DFT results

AM05 predicts that Ta2W5 in R-3m has an electronic density of states near the Fermi level (within about 0.4 eV) of 0.418 states/eV per atom.
GGA-PBEsol predicts that O_N (site 3 of 3) in Ti8Al2CN5 in P-3m1 (5% O doping) has an electronic density of states near the Fermi level (within about 0.4 eV) of 0.348 states/eV per atom.
GGA-PBEsol gives Vac_Ba⁰ (next to 13 Ba and 1 Mg) in Ba8Mg in I4/mmm (27-atom host supercell) an electronic density of states near the Fermi level (within about 0.4 eV) of 1.520 states/eV per atom.
optPBE-vdW predicts that RuNi3Al4 in Cmmm has an electronic density of states near the Fermi level (within about 0.4 eV) of 0.475 states/eV per atom.
r²SCAN gives Sn_Ta in TaMoN in P4/nmm (1 in every 8 substituted) an electronic density of states near the Fermi level (within about 0.4 eV) of 0.286 states/eV per atom.
r2SCAN+SOC predicts that Nb_Ag (site 1 of 2) in 4H hexagonal Ag (1 in every 36 substituted) has an electronic density of states near the Fermi level (within about 0.4 eV) of 0.357 states/eV per atom.
r2SCAN+SOC gives Va_Mo⁰ in V3Mo3Sn2 in R32 (32-atom host supercell) an electronic density of states near the Fermi level (within about 0.4 eV) of 0.694 states/eV per atom.
r²SCAN gives Vac_Si⁰ in ScHf5Si4 in P4/m (40-atom host supercell) an electronic density of states near the Fermi level (within about 0.4 eV) of 0.709 states/eV per atom.
r²SCAN gives In_Zn (next to 8 Ni) in ZrNi3Zn2 in P-3m1 (6.25% In doping) an electronic density of states near the Fermi level (within about 0.4 eV) of 0.623 states/eV per atom.
GGA-PBEsol gives Ir_Pt in CoPtNi2 in P4mm (1 in every 8 substituted) an electronic density of states near the Fermi level (within about 0.4 eV) of 1.355 states/eV per atom, a spin polarization near EF of -49.14 %, a total magnetic moment per cell of 26.48 Bohr magnetons and a largest local spin magnetic moment μ_spin of 1.798 Bohr magnetons.
rMS-RPBEl predicts that Sn_Hf in HfTe3 in P21/m (12.5% Sn doping) (remark: doubtful) has an electronic density of states near the Fermi level (within about 0.4 eV) of 0.392 states/eV per atom.
HSE06 predicts that Fe3Co4NiB4 in Amm2 has an electronic density of states near the Fermi level (within about 0.4 eV) of 0.294 states/eV per atom, a spin polarization near EF of -26.67 % and a largest local spin magnetic moment μ_spin of 2.901 Bohr magnetons.